Computed values

surface reaction (CH₃)₃CN_ads → CH₃C(CH₂)(CH₃)N_ads + H_ads on single-crystal Mo(110) by harmonic transition-state theory on RPBE//rev-vdW-DF2 → log10 k_fwd (s⁻¹) at 200 °C 3.5, log10 k_fwd (s⁻¹) at 300 °C 5.1, log10 k_fwd (s⁻¹) at 400 °C 6.2, log10 of the site-normalized backward rate constant in s⁻¹ at unit coverages, 300 °C 4.6
interstitial H in amorphous In-Zn oxide (In:Zn = 1:3), 153-atom sample no. 4 by HISS (remark: a learned potential made the glass; not checked against measurements) → charge transition level ε(+1/-1) below the CBM using the lowest-energy site of each charge state (-1 state restricted to the hydride) -0.64 eV, depth of the thermodynamic transition level ε(+1/-1) below the CBM, using the most stable site for each charge -0.64 eV
bare Pt(111), Mo(C6H6)2 adsorbed, 1.07 nm² cell, gas at 10 Pa by transition-state theory on rev-vdW-DF2//r2SCAN+rVV10 (remark: this method missed its lab check on desorption; crowded by its periodic images; its electronic state is in doubt; the adsorbed molecule has a nearly broken bond) → log10 of the fractional coverage of physisorbed or chemisorbed intact molecules in equilibrium with the gas at 250 °C, not counting reactions 0.0
O-site N dopant in amorphous InGaZnO (In/Ga/Zn = 1/3/2), O site, d(O–Ga) = 1.86, 1.87, 2.19 Å and d(O–In) = 2.30 Å in the defect-free cell by DD-PBE0 (remark: a learned potential made the glass; not checked against measurements, and a related check on crystals missed; one site in one model; includes a lasting rearrangement of the glass) → (+/-) defect level below the bottom of the conduction band 1.54 eV, (+/-) defect level above the top of the valence band 2.36 eV
3R-InSe, tungsten at an interstitial site (Wᵢ) by DD-RSH-CAM (remark: a lower state may be missing; this method missed its lab check) → highest thermodynamically stable charge state 3 e, lowest thermodynamically stable charge state -1 e
bare Ni(111), ordered monolayer of the thiol C4H10S (R-SH → RS* + ½ H2, R = butyl), 3.85 molecules per nm², 1 per cell by optB88-vdW on rev-vdW-DF2 geometries (remark: this kind of calculation missed its lab check; such changes were mostly too negative; noisy by about 0.05 eV) → work function change upon coating -1.88 eV
isolated neutral Y–Cd diatomic system, zero of energy at infinitely separated atoms, lowest electronic state obtained by scalar-relativistic LDA (remark: not checked against measurements) → interaction energy at a separation of 1.3 Å 60.57 eV, interaction energy at a separation of 1.4 Å 41.15 eV, interaction energy at a separation of 1.5 Å 28.06 eV, interaction energy at a separation of 1.6 Å 19.23 eV, interaction energy at a separation of 1.8 Å 9.065 eV, interaction energy at a separation of 2 Å 4.132 eV
rutile SnO2 (P42/mnm), Na on Sn's site, charge -3, no free-carrier scattering, 1e20 defects/cm³, averaged over directions by HSE06 (partly with r2SCAN force constants) + T-matrix and Boltzmann transport (remark: the same calculation in r2SCAN missed its lab check on dopants that give free carriers; the defect's scattering is probably a little low; the change in the bonds probably reaches beyond the atoms calculated) → suppression of the phonon thermal conductivity at room temperature 30 %, increase in thermal resistivity at room temperature 8.9 m K/kW
C (Fd-3m), F on C's site, charge -1, 2 unpaired electrons by r2SCAN + T-matrix (remark: not checked against measurements; leaves out scattering by the defect's spin or reorientation) → frequency of resonant phonon scattering 7.0 THz
an antiparallel bilayer of MoSe2 on WSe2 midway between AbA BaB and AbA CbC stacking, sites lettered from the bottom, anions in capitals, strained to a common lattice, in an applied vertical field D/ε0, positive upward, atoms held fixed by rev-vdW-DF2 (remark: not checked against measurements) → energy relative to AbA BaB stacking at 2 V/nm 25.94 meV per unit cell
wurtzite AlN, 180° DW, (213̄0) wall plane, V_N at the wall, charge state +1, one defect per 83 Å² of an IDB* kinked every 2½ cells, wall step displacing the kinks, +4% biaxial strain perpendicular to the polarization by r2SCAN+rVV10 (remark: not checked against measurements) → intrinsic domain-wall motion barrier (no defect) for the same wall area 0.665 eV
a-Si₂N₂O with NH₂, OH and NH surface densities of 1.7, 3.4 and 3.4 nm⁻², reaction N-H* + PH3 → N-PH2* + H2, 10 Pa gas pressure, 1.18 nm² cell by transition-state theory on HSE06-D3(BJ)//r2SCAN+rVV10 (remark: r2SCAN+rVV10 missed its lab check on sticking probabilities; its edge-sharing tetrahedra may be unusually reactive; one patch of a glass that a learned potential made; the slab has a lower form) → common logarithm of the forward reaction rate coefficient (per second, from the adsorbed state) at 250 °C -12.3
amorphous organosilicate dielectric (SiCOH) averaging 0.67 methyl groups per silicon atom (simulated as Si₂₇C₁₈O₄₅H₅₄), one H2 molecule, saddle point at one cell's diffusion bottleneck, centred 2.01 Å from the closest atom of the pristine glass, with a shortest contact of 2.38 Å (H–H) by r2SCAN+rVV10 (remark: the glass is a bond-switching model; the top is approximate, as no saddle converged) → sum of the net Bader charges of the molecule's atoms 0.00 e, bond length r of the molecule 0.744 angstrom, Δr_max of the host atoms 0.67 angstrom, distortion energy of the glass matrix 0.05 eV
MgO (Fm-3m), B on Mg's site next to F on O's site, in its lowest form at each charge by HSE06 (remark: the supercell may bias an open shell's anisotropy; not checked against measurements) → thermodynamic transition level ε(+2/+1) relative to the valence band maximum at a hydrostatic volumetric strain of -1.5% 5.164 eV, thermodynamic transition level ε(+2/+1) relative to the valence band maximum at a hydrostatic volumetric strain of +1.5% 5.237 eV, ε(+2/+1) − E_VBM at -2% (001) biaxial strain, lowest-energy orientation 5.093 eV, ε(+2/+1) − E_VBM at +2% (001) biaxial strain, lowest-energy orientation 5.240 eV, (+2/+1) charge transition level above the VBM at -1% strain under uniaxial stress along [110], most favorable defect orientation 5.143 eV, (+2/+1) charge transition level above the VBM at +1% strain under uniaxial stress along [110], most favorable defect orientation 5.158 eV
gas-phase ligand exchange between ZnCl₂ and AlI₃ to form ZnClI and AlClI₂ by CCSD(T)//ωB97X-D3(BJ) (remark: not checked against measurements) → ΔH_rxn at 298 K -31.0 kJ mol⁻¹
a-InGaZnO (In:Ga:Zn = 2:2:1), Ga atom (bonded to 4 O at 1.79 to 1.99 Å), melt-quench model no. 7, without defects by HSE06 on r2SCAN geometries (remark: such values missed their lab check; a learned potential made the glass) → ⁷¹Ga quadrupolar coupling constant C_Q 31.7 MHz
a free-standing (110) film of 4 cation layers cut from monoclinic (P21/c) Hf0.5Zr0.5O2, Hf and Zr in alternate planes, bare by r2SCAN+rVV10 (remark: not checked against measurements) → σ_surf along the 5.27 Å cell vector (tension-positive convention) -2.42 N/m, transverse surface stress (90° to the 5.27 Å cell axis, tensile > 0) 2.24 N/m, magnitude of the surface stress fxy (x along the 5.27 Å cell edge) 0.15 N/m
the reactant complex of the gas-phase abstraction Hf(N(CH3)2)4 + H → Hf(CH3NCH2)(N(CH3)2)3 + H2, doublet by ωB97M-V//ωB97X-D3(BJ) (remark: not checked against measurements) → enthalpy minus the summed enthalpies of the isolated reactants, all at 298 K -37.9 kJ mol⁻¹
bare TiSi₂ (C54) (001), HfCl4 adsorbed, 1.57 nm² surface unit cell by transition-state theory on r2SCAN+rVV10 (remark: not checked against measurements; the slab has a lower form) → Ea(molecular desorption, 250 °C) in the Arrhenius rate law 3.40 eV, log10 of the frequency factor for molecular desorption in s⁻¹ at 250 °C 18.0, log10(k_des/s⁻¹) for molecular desorption at 150 °C -22.5, log10(k_des/s⁻¹) for molecular desorption at 250 °C -14.7, log10(k_des/s⁻¹) for molecular desorption at 350 °C -9.5, log10(k_des/s⁻¹) for molecular desorption at 450 °C -5.7
gas-phase dissociation InEt3⁻ → InEt2 + C2H5⁻ by ωB97M-V//ωB97X-D3(BJ) (remark: not checked against measurements) → 0 K dissociation energy 3.04 eV
α-Al2O3 (R-3c), C on O's site, charge +3, C1 symmetry, local vibrational mode: the 2nd highest of 2, an asymmetric O-C-O stretch by HSE06 at r2SCAN's lattice (remark: its lab check passed, but had no case like this; may lie within the host's longitudinal optical band) → harmonic frequency ω 987 cm^-1
freestanding HfO₂ membrane with (100) faces and 6 cation layers, derived from the polar oIII polymorph (Pca2_1), polarization along c, H₂O adsorbed on both sides, 1 per side per 25 Å² surface cell by r2SCAN+rVV10 (remark: not checked against measurements) → average surface M–O_2c bond length 1.99 angstrom, mean Bader charge of 2-coordinate oxygen at the surface -1.25 e, average surface M–O_3c bond length 2.13 angstrom, mean Bader charge of 3-coordinate oxygen at the surface -1.35 e, average M–OH bond length for surface OH coordinated to 2 cations 2.14 angstrom, mean Bader charge of surface μ_2-OH -0.67 e
bixbyite In₂O₃ (Ia3̄, cubic), carbon incorporated on the oxygen sublattice (CO), 1 × 10²⁰ cm⁻³ defects in the -1 charge state, 1 unpaired electron each, excluding scattering by free carriers by PBEsol (partly with r2SCAN force constants) + T-matrix and Boltzmann transport (remark: the same calculation in r2SCAN missed its lab check on dopants that give free carriers; the defect's scattering is probably a little low; leaves out scattering by the defect's spin or reorientation; the change in the bonds probably reaches beyond the atoms calculated) → mean inverse phonon lifetime at 0.5 THz from defect-induced force-constant changes alone 0.037 ns⁻¹, mean inverse phonon lifetime at 1 THz from defect-induced force-constant changes alone 0.62 ns⁻¹, mean inverse phonon lifetime at 1.5 THz from defect-induced force-constant changes alone 3.6 ns⁻¹, mean inverse phonon lifetime at 2 THz from defect-induced force-constant changes alone 15 ns⁻¹, mean inverse phonon lifetime at 3 THz from defect-induced force-constant changes alone 39 ns⁻¹, mean inverse phonon lifetime at 4 THz from defect-induced force-constant changes alone 39 ns⁻¹
gaseous NMe3, name: trimethylamine by r2SCAN-D4//ωB97X-D3(BJ) → adiabatic ionisation energy 7.46 eV